{"formula": "Mo3W4", "sg": "I4/mmm, no. 139", "xc": "r2SCAN", "unit cell dimension a [Å]": 3.161, "lattice parameter c [Å]": 22.12, "crystal density [g/cm^3]": 15.38, "⟨dNN⟩ [Å]": 2.735, "shortest interatomic distance [Å]": 2.734}
{"formula": "ordered Zr0.5Ti0.5H2", "sg": "C2/m, no. 12", "xc": "PBEsol", "unit cell dimension a [Å]": 5.418, "b lattice parameter [Å]": 3.356, "lattice parameter c [Å]": 5.432}
{"formula": "zirconium sulfocarbide MAX phase", "sg": "P63/mmc, no. 194", "case": "N substituting for C (NC), 12.5% N-doped", "xc": "r2SCAN", "unit cell dimension a [Å]": 3.425, "lattice parameter c [Å]": 12.16, "⟨dNN⟩ (dopant site, 6-fold coordination) [Å]": 2.322, "ΔV_atom/V_atom [%]": -0.490}
{"formula": "MoSn2", "sg": "P6222", "xc": "LDA", "unit cell dimension a [Å]": 5.142, "lattice parameter c [Å]": 7.353}
{"formula": "gallium monosulfide", "sg": "R-3m, no. 166", "case": "As substituting for S (AsS), biaxial ε∥ = +2.4% on (0001), doping level 1/32", "xc": "PBE+D3(BJ)", "unit cell dimension a [Å]": 3.703, "lattice parameter c [Å]": 22.55, "⟨dNN⟩ (dopant site, 3-fold coordination) [Å]": 2.427, "ΔV_atom/V_atom [%]": -0.690}
{"formula": "magnesia", "case": "P substituting for O (PO), on 1 of 16 sublattice sites", "xc": "PBEsol", "unit cell dimension a [Å]": 4.308, "⟨dNN⟩ (dopant site, 6-fold coordination) [Å]": 2.335, "ΔV_atom/V_atom [%]": 7.143}
{"formula": "cooperite (platinum monosulfide)", "case": "P substituting for S (PS), biaxial ε∥ = -0.75% on (001), doping level 1/16", "xc": "PBEsol", "unit cell dimension a [Å]": 3.449, "lattice parameter c [Å]": 6.133, "⟨dNN⟩ (dopant site, 4-fold coordination) [Å]": 2.289, "ΔV_atom/V_atom [%]": 0.431}
{"formula": "villiaumite (sodium fluoride)", "experiment": "a = 4.63 Å (298 K)", "xc": "PBEsol", "unit cell dimension a [Å]": 4.632}
{"formula": "buetschliite (C2CaK2O6)", "case": "Ba substituting for K (BaK), on 1 of 8 sublattice sites", "xc": "PBE", "unit cell dimension a [Å]": 5.452, "⟨dNN⟩ (dopant site, 12-fold coordination) [Å]": 2.951, "ΔV_atom/V_atom [%]": 1.584}
{"formula": "CdMg2S6Zn3", "sg": "P3m1, no. 156", "case": "Bi substituting for Mg (BiMg) (site 2 of 2), on 1 of 6 sublattice sites", "xc": "PBE", "unit cell dimension a [Å]": 3.983, "lattice parameter c [Å]": 19.74, "⟨dNN⟩ (dopant site, 4-fold coordination) [Å]": 2.800, "ΔV_atom/V_atom [%]": 2.106}
{"formula": "AgCu2Sn", "sg": "Amm2, no. 38", "case": "As substituting for Sn (AsSn) (site 2 of 2), 25% As-doped", "xc": "PBEsol", "unit cell dimension a [Å]": 4.322, "b lattice parameter [Å]": 5.620, "lattice parameter c [Å]": 10.02, "⟨dNN⟩ (dopant site, 12-fold coordination) [Å]": 2.817, "ΔV_atom/V_atom [%]": -1.318}
{"formula": "Al4HfZrC5", "sg": "Cm", "case": "Hg substituting for Al (site 1 of 4), 1 in 12", "xc": "PBE", "unit cell dimension a [Å]": 5.817, "b lattice parameter [Å]": 3.358, "lattice parameter c [Å]": 14.07, "⟨dNN⟩ (dopant site, 4-fold coordination) [Å]": 2.268, "ΔV_atom/V_atom [%]": 2.767}
{"formula": "ordered GaSe0.75S0.25", "sg": "P3m1, no. 156", "xc": "PBE+D3(BJ)", "unit cell dimension a [Å]": 3.736, "lattice parameter c [Å]": 31.57}
{"formula": "ordered LiTa0.5Nb0.5O3", "sg": "R3, no. 146", "case": "W substituting for Ta (WTa), on 1 of 4 sublattice sites", "xc": "LDA", "unit cell dimension a [Å]": 5.081, "lattice parameter c [Å]": 13.66, "⟨dNN⟩ (dopant site, 6-fold coordination) [Å]": 1.932, "ΔV_atom/V_atom [%]": -0.076}
{"formula": "AlC2GeTi4", "sg": "P-6m2, no. 187", "case": "Cd substituting for Al (CdAl), (0001) biaxial strain ε∥ = -1.2% (ordered-cell indexing), 1 of 4 sublattice sites", "xc": "PBE", "unit cell dimension a [Å]": 3.041, "lattice parameter c [Å]": 13.57, "⟨dNN⟩ (dopant site, 12-fold coordination) [Å]": 2.990, "ΔV_atom/V_atom [%]": 0.788}
{"formula": "Al2CS", "sg": "Cm, no. 8", "case": "at a (11-20) biaxial strain of -1.6%, indices referred to the ordered structure's axes", "xc": "PBEsol", "unit cell dimension a [Å]": 5.854, "b lattice parameter [Å]": 3.455, "lattice parameter c [Å]": 5.930}